With DFT-r2SCAN, we obtain for the (311) face of BiScO4 [Cmmm, no. 65] (outermost layer O, subsurface O and BiSc, from the bulk band edges) an E_vac − E_VBM of 6.42 eV.
Calculations on the (31-1) face of Sr2Cu2ZrS5 [C2/m, no. 12] (outermost layer Cu, subsurface SrS, from the bulk band edges) with DFT-r2SCAN yield an E_vac − E_VBM of 3.95 eV.
With DFT-r2SCAN, we obtain for the (100) face of Ba(SCN)2 [C2/c, no. 15] (outermost layer S, subsurface C, from the bulk band edges) an E_vac − E_VBM of 6.85 eV.
With r2SCAN+rVV10, we obtain for the (-111) surface of C13H13AgN4O3S [P-1] (ending in H (out of C2H) over O (out of OH), half a plane of C2H2, H (out of OH), 2 C (out of C2H) and H, from the bulk band edges) an E_vac − E_VBM of 5.32 eV.
With DFT-r2SCAN, we obtain for the (01-11) face of SrGaGeH [P3m1, no. 156] (outermost layer H, subsurface Ge, from the bulk band edges) an E_vac − E_VBM of 4.10 eV.
Calculations on the (100) face of rock-salt AlN (outermost layer AlN, subsurface AlN, from the bulk band edges) with DFT-HSE06 yield an E_vac − E_VBM of 5.25 eV. Experiment gives AlN (P63mc) an ionisation energy of 9.5 eV (air-exposed epitaxial film, unchanged after sputter and anneal, synchrotron ARUPS).
Calculations on the (10-1) face of TaS4 [C2/c, no. 15] (outermost layer S, subsurface 2 S and S, from the bulk band edges) with DFT-HSE06 yield an E_vac − E_VBM of 4.81 eV.
With DFT-r2SCAN, we obtain for the (10-10) face of ferroelectric LiTaO3 [R3c, no. 161] (outermost layer O, subsurface LiTaO, from the bulk band edges) an E_vac − E_VBM of 8.04 eV.
With DFT-HSE06, we obtain for the (110) face of Cu2Ga2TeSe3 [C2, no. 5] (outermost layer Cu, subsurface Se, from the bulk band edges) an E_vac − E_VBM of 5.57 eV.
With DFT-r2SCAN, we obtain for the (010) face of RuP2O7 [P-1, no. 2] (outermost layer O, subsurface O, from the bulk band edges) an E_vac − E_VBM of 8.73 eV.
Calculations on the (010) face of HgGeSe [Pmn2_1, no. 31] (outermost layer Hg, subsurface Hg, from the bulk band edges) with DFT-HSE06 yield an E_vac − E_VBM of 4.81 eV.
With DFT-HSE06, we obtain for the (110) face of ZnBeSe2 [Pna2_1, no. 33] (outermost layer BeSe, subsurface BeSe, from the bulk band edges) an E_vac − E_VBM of 6.42 eV.
With r2SCAN+rVV10, we obtain for the (10-11) face of Na4CdP2 [R-3m, no. 166] (outermost layer Na, subsurface Na and P, from the bulk band edges) an E_vac − E_VBM of 2.93 eV.
Calculations on the (100) face of AlVO4 [I-4, no. 82] (outermost layer half a plane of O, subsurface O, from the bulk band edges) with DFT-HSE06 yield an E_vac − E_VBM of 9.66 eV.
With DFT-r2SCAN, we obtain for the (110) face of Cd2SnSiP4 [I-4, no. 82] (outermost layer CdSiP2, subsurface P, from the bulk band edges) an E_vac − E_VBM of 5.64 eV.
Calculations on the (100) face of NaFe(SO4)F·2H2O [P2_1/m, no. 11] (outermost layer 2 H, subsurface Na, from the bulk band edges) with DFT-HSE06 yield an E_vac − E_VBM of 5.49 eV.
Calculations on the (110) face of C4H6AgN3 [I-42d, no. 122] (outermost layer H, subsurface H, half a plane of C, H, N, C, H, CN, half a plane of C, NH, AgH and H, from the bulk band edges) with r2SCAN+rVV10 yield an E_vac − E_VBM of 5.66 eV.
Calculations on the (001) face of Sr2GaSbO6 [I4/m, no. 87] (outermost layer Sr2O2, subsurface GaSbO4, from the bulk band edges) with DFT-r2SCAN yield an E_vac − E_VBM of 4.14 eV.
With DFT-HSE06, we obtain for the (001) face of strontianite (SrCO3) (outermost layer SrO, subsurface 2 O, from the bulk band edges) an E_vac − E_VBM of 5.82 eV.
With DFT-HSE06, we obtain for the (101) surface of AgMg2GaS4 [I-42m] (ending in half a plane of Ag over S, from the bulk band edges) an E_vac − E_VBM of 6.64 eV.
With DFT-HSE06, we obtain for the (110) face of Ba2Ni3O8 [C2/m, no. 12] (outermost layer O, subsurface O and Ba, from the bulk band edges) an E_vac − E_VBM of 4.99 eV.
Calculations on the (001) face of Cu2BeSiS4 [I-42m, no. 121] (outermost layer half a plane of Cu, subsurface 2 S, from the bulk band edges) with DFT-HSE06 yield an E_vac − E_VBM of 5.00 eV.
Calculations on the (110) face of MgHgCd2S4 [I-42m, no. 121] (outermost layer Cd2S2, subsurface MgHgS2, from the bulk band edges) with DFT-HSE06 yield an E_vac − E_VBM of 6.71 eV.
Calculations on the (01-18) surface of HgCdSeS [R3m] (ending in HgSe (out of HgCdSeS) over HgCdSeS, from the bulk band edges) with DFT-HSE06 yield an E_vac − E_VBM of 6.08 eV.